Calculated properties

| Crystal | Symmetry | System | Theory | Remark | Formation enthalpy [eV] |
|---|---|---|---|---|---|
| AlGaIn6N8 | Pm, No. 6 | neutral vacancy on the N sublattice (VN) (site 7 of 8), 32-atom cell, from the pure elements | r2SCAN+D4 | doubtful: it includes the strain energy of another functional's geometry | 3.35 |
| Nb2La2O5S2 | I4/mmm, No. 139 | neutral vacancy on the S sublattice (VS), 33-atom cell, from the pure elements | PBEsol | - | 3.98 |
| TiZrHf4N6 | P3, No. 143 | neutral N self-interstitial (N_i), 36-atom cell, from the pure elements | optPBE-vdW | doubtful: it includes the strain energy of another functional's geometry | 2.98 |
| GaPdMg | P-6m2, No. 187 | neutral vacancy on the Pd sublattice (VPd), 36-atom cell, from the pure elements | PBEsol | - | 2.11 |
| ZnPt2Y | P4/mmm, No. 123 | neutral antisite Zn on the Y sublattice (ZnY), 32-atom cell, from the pure elements | r2SCAN+SOC | - | 2.21 |
| W2Ir9Pt | P4/mmm | neutral W-on-Ir antisite (site 3 of 4), 48-atom cell, from the pure elements | r2SCAN | - | 0.50 |
| Zn7S5SeTe | R3m, No. 160 | neutral antisite Se on the S sublattice (SeS) (site 1 of 5), 42-atom cell, from the pure elements | HSE06 | doubtful: it includes the strain energy of another functional's geometry | 0.16 |
| CuAsSe2 | Pnma, No. 62 | neutral Se self-interstitial (Se_i), 32-atom cell, from the pure elements | OFR2 | doubtful: it includes the strain energy of another functional's geometry | 0.88 |
| Mg4BaGe2Si | P4/mmm, No. 123 | neutral vacancy on the Si sublattice (VSi), 32-atom cell, from the pure elements | PBEsol | - | 1.71 |
| GaRhIrTi | I-4m2, No. 119 | neutral vacancy on the Ga sublattice (VGa), 32-atom cell, from the pure elements | PET-MAD-S 1.6 (machine-learned potential) | - | 2.42 |
| NaYIn2I6 | R3 | neutral I vacancy (site 1 of 2), 30-atom cell, from the pure elements | PBEsol | - | 3.22 |
| Mo3WS2Se6 | Pm, No. 6 | neutral vacancy on the Mo sublattice (VMo) (site 3 of 3), 24-atom cell, from the pure elements | PET-OMat-S (machine-learned potential) | doubtful: it includes the strain energy of another functional's geometry | 5.45 |
| Sn2ZrSe6 | P-3m1, No. 164 | neutral antisite Sn on the Zr sublattice (SnZr), 36-atom cell, from the pure elements | LDA | doubtful: it includes the strain energy of another functional's geometry | 3.67 |
| SrZn2Al6 | P4/mmm | neutral Sr-on-Al antisite (site 1 of 3), 36-atom cell, from the pure elements | PBEsol | - | 0.81 |
| InSc2S4 | I41/amd, No. 141 | neutral vacancy on the S sublattice (VS), 28-atom cell, from the pure elements | LDA | doubtful: it includes the strain energy of another functional's geometry | 2.87 |
| MoN | Pm-3m, No. 221 | neutral C in an interstitial position (C_i), 24-atom cell, Mo-rich | r2SCAN-L | doubtful: it includes the strain energy of another functional's geometry | 0.25 |